DFT results

Within HSE06, wurtzite GaN with Ca on 4.17% of the cation sites and Zr on 4.17% of the cation sites (stress-free, one quasi-random Ga44Ca2Zr2N48 cell) (remark: not checked against measurements) is found to have a longitudinal sound speed along c at open circuit of 7.71 km/s.
An In atom (neighbours O at 2.12, 2.12, 2.25, 2.27, 2.30 and 2.31 Å; nearest metal Zn at 3.10 Å; 5.13 Å from the defect) at an O vacancy (charge +1; the missing O was bonded to 1 In, 1 Ga and 1 Zn; nearest metals Ga at 2.0 Å, Zn at 2.2 Å, In at 2.3 Å, In at 2.9 Å and Zn at 3.2 Å) in non-crystalline In–Ga–Zn oxide with [In]:[Ga]:[Zn] = 2:1:3 was studied in HSE06 on r²SCAN geometries (remark: not checked against measurements; a learned potential made the glass; this method's Ga and In couplings were 30 to 70% too small in two measured radicals; the isotropic part lacks core polarization; this form is never the stable one in HSE06), where its isotropic ¹¹⁵In hyperfine coupling equals 118 MHz, its principal ¹¹⁵In hyperfine value (smallest in size) equals 116 MHz, its principal ¹¹⁵In hyperfine value (middle in size) equals 116 MHz and its principal ¹¹⁵In hyperfine value (largest in size) equals 123 MHz.
Within ωB97M-V//ωB97X-D3(BJ), the gas-phase reaction HfCl4 + Si(CH3)(OSiH3)3 → Hf(CH3)Cl3 + SiCl(OSiH3)3 (second reactant: a molecular model of a methyl; surface modeled: a low-k organosilicate) (remark: another of the model's groups binds in the highest saddle, which may lie too low) is found to have a Eckart tunneling factor at the highest transition state (100 °C) of 1, a Eckart tunneling factor at the highest transition state (200 °C) of 1, a Eckart tunneling factor at the highest transition state (300 °C) of 1 and a Eckart tunneling factor at the highest transition state (400 °C) of 1.
Within r2SCAN, Cu on Ti's site in tetragonal BaTiO3 (P4mm) (remark: the perfect host is probably unstable at 0 K) is found to have a distance from the Cu atom to its nearest neighbour, O (charge -1) of 2.02 Å, a displacement of the Cu atom from the lattice site (charge -1) of 0.06 Å, a distance from the Cu atom to its nearest neighbour, O (charge -2) of 2.03 Å, a displacement of the Cu atom from the lattice site (charge -2) of 0.10 Å, a distance from the Cu atom to its nearest neighbour, O (charge -3) of 2.08 Å and a displacement of the Cu atom from the lattice site (charge -3) of 0.08 Å.
Within LDA, rutile TiO2 with 2 Ti replaced by Al and 1 oxygen vacancy in a supercell of 16 formula units (lowest arrangement found, (110) film strained 50% of the way to the lattice of RuO2, space group Cm, the ideal rutile cell's axes a ≤ b, single domain at 0 K and fixed strain) (remark: the same calculation in r2SCAN+rVV10 missed its lab check; the rutile cell can't hold a distortion that may lower it; for one orientation of the dopants; the cell is polar, so this may be a frozen ferroelectric's response; r2SCAN+rVV10 missed a lab check of how strain shifts anatase's soft mode; undoped rutile TiO2 comes out much too soft) is found to have a polarization induced by 1 MV/cm (normal to the film, in the softer sense) of 8.09 μC/cm² and an energy density stored at 1 MV/cm (normal to the film, in the softer sense) of 4.10 J/cm³.
the gas-phase dissociative electron attachment e⁻ + WO2(OiPr)2 → WO2(OiPr) + OiPr⁻ was studied in B2GP-PLYP-D3(BJ)//ωB97X-D3(BJ) (remark: not checked against measurements), where its thermochemical threshold energy at 0 K equals 3.17 eV.
Within r²SCAN+rVV10, a free-standing (211) slab of antipolar orthorhombic (Pbca) Hf0.5Zr0.5O2 with 4 cation layers (indexing cell: 10.0 × 5.2 × 5.1 Å, cation order: alternating Hf/Zr planes, adsorbates: none) (remark: not checked against measurements) is found to have a mean bond length of O bound to 2 cations (at the face with the lower vacuum level) of 1.99 Å, a mean Bader charge of O bound to 2 cations (at the face with the lower vacuum level) of -1.26 e, a mean bond length of O bound to 3 cations (at the face with the lower vacuum level) of 2.16 Å, a mean Bader charge of O bound to 3 cations (at the face with the lower vacuum level) of -1.34 e, a mean bond length of O bound to 4 cations (at the face with the lower vacuum level) of 2.18 Å and a mean Bader charge of O bound to 4 cations (at the face with the lower vacuum level) of -1.34 e.
Within LAK on r²SCAN geometries, a Ga atom (neighbours O at 1.77, 1.77 and 1.80 Å; nearest metal In at 3.17 Å; 2.23 Å from the defect) at an O vacancy (charge +2; the missing O was bonded to 2 In, 1 Ga and 1 Zn; nearest metals Ga at 2.2 Å, In at 2.3 Å, In at 2.6 Å, Zn at 3.7 Å and Zn at 3.7 Å) in a-InGaZnO4 (low density, 5.53 g/cc) (remark: such values missed their lab check; a learned potential made the glass; includes a lasting rearrangement of the glass) is found to have a quadrupole coupling C_Q of ⁷¹Ga of 64.5 MHz and a field-gradient asymmetry η of 0.10.
Within rev-vdW-DF2, single Zn atom on freestanding 1H-TaS2 monolayer with an S divacancy formed by removing the top and bottom S atoms of one column (at its final position after adsorption) (remark: the same calculation in r2SCAN+rVV10 missed its lab check) is found to have a distance from the sheet's mid-plane of 2.07 Å.
a cluster of 4 Au atoms on Si(111) with each top Si atom bonded to one CH3 (most favorable stacked or standing-up configuration) was studied in r²SCAN+rVV10 (remark: may include a change of the surface itself), where its shortest Au-Au distance within the cluster equals 2.50 Å, its shortest distance to a surface H atom equals 2.01 Å, its net Bader charge on the cluster equals -0.16 e, its net Hirshfeld spin moment on the cluster equals 0.0 μB and its adhesion energy against the free cluster frozen in this shape (positive if bound) equals 1.31 eV.
Within rev-vdW-DF2, an α-In2Se3 bilayer with inward-facing fourfold-coordinated sides along the AcBbA BcCaB → AcBbA CaAbC sliding path (strain: +4% biaxial, stacking order: bottom → top, anions: uppercase) (remark: not checked against measurements; sensitive to the choice of valence shells) is found to have an energy of a shear domain wall (Frenkel-Kontorova model) of 0.639 eV/nm, an energy of a tensile domain wall (Frenkel-Kontorova model) of 1.141 eV/nm and a width of a tensile domain wall (Frenkel-Kontorova model) of 5.05 nm.
Within HSE06 + Boltzmann transport with a constant mean free path, MgZr2 (R-3m) (r2SCAN structure) (remark: the same calculation in r2SCAN missed its lab check; the mean Hall coefficient's sign depends on the scattering that is assumed; so anisotropic that a polycrystal's value can lie far from the mean) is found to have an ordinary weak-field Hall coefficient at 295 K (negative if electron-like) (field along a) of -4.18 ×10⁻¹⁰ m³/C, an ordinary weak-field Hall coefficient at 295 K (negative if electron-like) (field along c) of -4.59 ×10⁻¹⁰ m³/C and an ordinary weak-field Hall coefficient at 295 K (negative if electron-like) (averaged over directions) of -4.32 ×10⁻¹⁰ m³/C.
the Xe + W system (two neutral atoms in free space) (head-on impact, CM-frame energies, lowest electronic state obtained) was studied in scalar-relativistic PBE0 (remark: not checked against measurements), where its distance of closest approach (at 300 eV) equals 1.016 Å, its distance of closest approach (at 1000 eV) equals 0.756 Å and its distance of closest approach (at 3000 eV) equals 0.556 Å.
Within PBE0-D3(BJ)//ωB97X-D3(BJ), the gas-phase dissociative electron attachment e⁻ + SiMe3F → SiMe2F⁻ + CH3 (remark: not checked against measurements) is found to have a thermochemical threshold energy at 0 K of 2.89 eV.
Within RPBE//rev-vdW-DF2, COOH on Ru/Si-terminated RuSi(110) (CsCl prototype) (remark: the same calculation in rev-vdW-DF2 missed its lab check) is found to have a formation energy (against H2O(g), CH4(g) and H2(g)) of 2.27 eV.
gaseous MoI4 (name: molybdenum tetraiodide) was studied in ωB97X-D3(BJ), where its Hirshfeld charge on the Mo atom equals 0.34 e, its Hirshfeld charge on each I atom equals -0.09 e, its Hirshfeld spin population on the Mo atom equals 1.56 and its Hirshfeld spin population on each I atom equals 0.11.
Within r²SCAN+rVV10, a free-standing (001) film of 6 cation layers cut from brookite (Pbca) TiO2 (indexed on a 9.2 × 5.4 × 5.1 Å cell, with 1 NH3 taken up on each face per 50 Å² cell) (remark: not checked against measurements) is found to have a mean bond length of NH3 bound to 1 cation (at the surface) of 2.20 Å, a mean Bader charge of NH3 bound to 1 cation (at the surface) of 0.08 e, a mean bond length of O bound to 2 cations (at the surface) of 1.85 Å, a mean Bader charge of O bound to 2 cations (at the surface) of -1.12 e, a mean bond length of O bound to 3 cations (at the surface) of 1.98 Å and a mean Bader charge of O bound to 3 cations (at the surface) of -1.19 e.
Within DD-r²SCAN, silicon substituting for zirconium in monoclinic zirconium(IV) oxide (P21/c) (total magnetic moment 1 μB for q = +1 and 0 μB for q = 0, metastable configuration at q = +1) (remark: such values missed their lab check) is found to have an effective phonon energy (charge +1, along the +1/0 configuration coordinate) of 36 meV, a relaxation energy (charge 0, from the geometry of charge +1) of 1.54 eV, a Huang Rhys factor (charge 0, from the geometry of charge +1) of 34, an effective phonon energy (charge 0, along the +1/0 configuration coordinate) of 41 meV and an emission width at 0 K (electron capture at charge +1) of 0.65 eV.
Within ωB97M-V//ωB97X-D3(BJ), the gas-phase ion-pair formation e⁻ + SiH3(dmae) → SiH2(dmae)⁺ + H⁻ + e⁻ (dmae: 2-dimethylaminoethoxo) (remark: not checked against measurements) is found to have a thermochemical threshold energy at 0 K of 7.43 eV.
the reaction cyclo[CCH2CH2CHCHCH2CH2CH]* → cyclo[CCH2CH2CHCHCHCH2CH]* + H* on Rh(211) was studied in harmonic transition-state theory on r²SCAN+rVV10//rev-vdW-DF2 (remark: the same calculation in rev-vdW-DF2 missed its lab check on barriers; the slab's lower magnetic state isn't used), where its log10 of the forward rate constant in s⁻¹ (200 °C) equals 9.0, its log10 of the forward rate constant in s⁻¹ (300 °C) equals 9.7, its log10 of the forward rate constant in s⁻¹ (400 °C) equals 10.2 and its log10 of the backward rate constant in s⁻¹ (300 °C, per site at unit coverages) equals 5.9.
Within ωB97M-V//ωB97X-D3(BJ), the gas-phase dissociation MoMeF4⁺ → MoF4⁺ + CH3 (remark: not checked against measurements; a ground state's spin is unsure) is found to have a dissociation energy at 0 K of 1.99 eV.
the gas-phase ligand exchange TaF5 + AlCl3 → TaClF4 + AlCl2F was studied in collision-limit rate theory on ωB97M-V//ωB97X-D3(BJ) (remark: not checked against measurements; no saddle was found, and the real rate may be far lower; the pair may be trapped as a complex), where its log10 of an upper bound on the rate constant in cm³ molecule⁻¹ s⁻¹ (100 °C, high-pressure limit) equals -10.1, its log10 of an upper bound on the rate constant in cm³ molecule⁻¹ s⁻¹ (200 °C, high-pressure limit) equals -9.9, its log10 of an upper bound on the rate constant in cm³ molecule⁻¹ s⁻¹ (300 °C, high-pressure limit) equals -9.8 and its log10 of an upper bound on the rate constant in cm³ molecule⁻¹ s⁻¹ (400 °C, high-pressure limit) equals -9.7.
A C atom (bonded to O and 2 C; one of 6 alike) of gaseous tris(acetylacetonato)iridium (Ir(acac)3) (in the isolated-molecule limit) was studied in HSE06 ΔSCF on r²SCAN+rVV10 geometries (remark: its lab check passed, but lacked some of these elements), where its core-level C 1s binding energy (from the vacuum level, calibrated to one measured line) equals 291.82 eV and its core-level C 1s binding-energy shift (relative to C bonded to 4 H in gaseous CH4) equals 0.98 eV.
Ni(PF3)3 on Ni/Si-terminated NiSi(111) was studied in rev-vdW-DF2, where its shortest bond from adsorbate Ni to surface Si equals 2.39 Å, its shortest bond from adsorbate Ni to surface Ni equals 2.65 Å, its longest Ni-P bond length within the adsorbate equals 2.12 Å and its longest F-P bond length within the adsorbate equals 1.59 Å.